DFT results

PET-OMat-S (machine-learned potential) run on orthorhombic La2Pt3AuSn4 (Amm2) finished: bulk modulus = 93 GPa
rev-vdW-DF2 run on monoclinic NbWSe4 (C2/m) finished: formation energy = -0.70 eV/atom
r2SCAN run on ZrSSe, neutral Zr vacancy (next to 2 S and 4 Se) in a sheet, supercell size: 36 atoms finished: electron affinity = 5.18 eV
PBE run on trigonal TaSiC2 (P3m1), Al-for-Si substitution (site 3 of 3), 11.1% Al substitution finished: density of states within about 0.4 eV of the Fermi level = 0.335 states/eV per atom
RPBE+D4 run on trigonal ordered Mg0.5Zn0.5O (P3m1), neutral O vacancy (next to 1 Mg and 3 Zn), vs. pure elements, 32 atoms/cell finished: formation energy = 4.40 eV
PBE run on Na4Bi3SbSe8 (R-3m) finished: volume = 27.2 Å³/atom
MACE-MPA-0 (machine-learned potential) run on CdHg2S3 (P3m1) finished: formation energy = -0.30 eV/atom
MS2 run on monoclinic HfNbO4 (Pc) (remark: doubtful: it includes the strain energy of another functional's geometry) finished: formation energy = -3.07 eV/atom
mBJ run on GeSi4 (Cm), Sb substituting for Si (site 1 of 8), 1 in 24 finished: calculated widest gap near the Fermi level = 1.122 eV, calculated gap between filled and empty levels = 0.000 eV; vs experiment: Si0.8Ge0.2 (alloy, amorphous): optical gap = 1.62 eV (film, hydrogenated (a-Si1-xGex:H), glow discharge)
PET-MAD-S 1.6+D3(BJ) (machine-learned potential) run on monoclinic SnSSe (C2/m) finished: volume = 24.6 Å³/atom
PBEsol run on hexagonal Y2Sc2Si3 (P-6m2) (remark: without LO-TO splitting) finished: highest zone-center phonon frequency = 366 cm-1
PBE run on 2H-GaCuO2, neutral O vacancy, supercell size: 32 atoms finished: mean outward shift of the defect site's first shell of neighbours = -0.128 Å, largest shift of a host atom = 0.386 Å
PBE0 run on monoclinic MnZnS2 (Cm), Mg-for-Zn substitution, on 1 of 8 sublattice sites finished: calculated widest gap near the Fermi level = 3.836 eV, calculated gap between filled and empty levels = 3.836 eV, net spin moment of the cell = 0.000 μB, largest spin moment on one atom = 4.400 μB
PBEsol+U run on cubic BaSrGaVO6 (F-43m) (remark: doubtful) finished: hole mass (harmonic mean over directions) = 1.138 m_e
MEAM (force field) run on Co3Pd (Imm2) finished: lowest optical phonon at the zone centre (negative if imaginary) = 140.5 cm⁻¹
PBEsol+D3 run on trigonal ordered In0.5Ga0.5S (P-3m1), ultrathin sheet, 2 monolayers finished: hole mass (harmonic mean over directions) = 5.958 m_e
HSE06 run on titania(B) (C2/m), N-for-O substitution (site 3 of 4), 3.12% N substitution finished: calculated gap between filled and empty levels = 2.258 eV, net spin moment of the cell = 1 μB, largest spin moment on one atom = 0.599 μB
r2SCAN run on ZrTi4N5 (Immm), (001) surface, 7.6 Å film finished: mean distance to the nearest neighbour = 2.024 Å, distance between the film's outermost nuclei = 6.050 Å, shortest distance between two atoms = 1.979 Å
vdW-DF-cx run on SnMoS4 (P-6m2), under -2% of biaxial strain in the (0001) plane finished: calculated gap between filled and empty levels = 0.049 eV
PBE run on zinc-blende ZnSe (F-43m), Al substituting for Zn, 1 in 16 finished: substitution energy = 0.87 eV
PBE run on Al2Cd (I4/mmm), neutral Cd vacancy, 27-atom cell finished: mean outward shift of the defect site's first shell of neighbours = -0.073 Å, largest shift of a host atom = 0.271 Å
PBEsol run on tetragonal Ti4CN (100) surface (I-4m2), 8.3 Å thick finished: mean distance to the nearest neighbour = 2.034 Å, distance between the film's outermost nuclei = 6.473 Å, shortest distance between two atoms = 1.994 Å
PBEsol run on rhombohedral ordered GaTe0.5Se0.5 (11-20) surface (R-3m), 4.0 Å thick (remark: doubtful) finished: density of states within about 0.2 eV of the Fermi level = 0.396 states/eV per atom
PBE+D3 run on trigonal magnesium silicon nitride (P3m1), S-for-N substitution (3-fold site), on 1 of 18 sublattice sites finished: calculated widest gap near the Fermi level = 1.306 eV, calculated gap between filled and empty levels = 0.000 eV; vs experiment: undoped MgSiN2 (Pna21): band gap = 5.6 eV (X-ray emission and absorption)